DFT results

Q: What does r²SCAN give for Nb₅Ni in Cmmm, no. 65 (+2% uniaxial strain along [001], other dimensions held)?
A: The density of states within about 0.2 eV of the Fermi level is 0.989 states/eV per atom, the energy relative to the unstrained cell is 4.977 meV/atom and the uniaxial stress, positive in tension is 5.120 GPa.

Task: estimate the PBEsol result for Cs5AuO2S in P4/mmm.
Answer: formation energy -1.0 eV per atom

Q: What does PBEsol give for TaNbSe₅ in Pm, no. 6?
A: The formation energy is -0.4 eV per atom.

Q: What does HISS give for MnAu₂Al in Pmmm, no. 47?
A: The density of states within about 0.4 eV of the Fermi level is 0.244 states/eV per atom and the largest spin moment on one atom is 4.454 μB.

Q: What does PET-MAD-S 1.6 (machine-learned potential) give for MoIr3Al2 in P4/mmm?
A: The volume is 14 Å³ per atom.

Task: estimate the r²SCAN result for BaFeS₂O₈ in P3̄m1, no. 164 (+1.5% uniaxial strain along [0001]).
Answer: volume 15 Å³ per atom

Q: What does MS-PBEl give for Pb₇S₃Se₃Te in R3m, no. 160 (-2% biaxial strain in the (0001) plane)?
A: The calculated band gap is 0.2 eV.

Q: What does PBEsol give for Mg3HgAu2 in P4/mmm?
A: The density of states within about 0.2 eV of the Fermi level is 0.281 states/eV per atom.

Q: What does TASK give for sodium phosphide in Pm3̄m, no. 221?
A: The mean electron effective mass is 0.35 electron masses.

Q: What does rMS-RPBEl give for La₃Ni₂S₆ in I4/mmm, no. 139 (-2.4% biaxial strain in the (001) plane)?
A: The density of states within about 0.4 eV of the Fermi level is 0.429 states/eV per atom.

Q: What does DD-r2SCANH give for C₄H₁₂Si in Pnma, no. 62 (at 8 GPa)?
A: The calculated band gap is 9.6 eV.

Task: estimate the r²SCAN result for Al₅Ga₂P₆As in R3m, no. 160 (at 2 GPa).
Answer: mean electron effective mass 0.33 electron masses

Q: What does r²SCAN give for MgZrS₂ in P6₃/mmc, no. 194?
A: The bulk modulus is 109 GPa.

Task: estimate the HSE06 result for AgCu2AsSe4 in I-42m.
Answer: volume 23 Å³ per atom

Q: What does GW (G₀W₀@r2SCAN) give for MgAl10O16 in R3m (-0.8% uniaxial strain along [1-100])?
A: The calculated smallest direct gap is 7.751 eV.

Task: estimate the PBEsol result for Nb3W2Mo3 in Immm (+2% biaxial strain in the (001) plane, other dimensions held).
Answer: density of states within about 0.2 eV of the Fermi level 0.483 states/eV per atom, energy relative to the unstrained cell 22.16 meV/atom and mean in-plane stress, positive in tension 10.40 GPa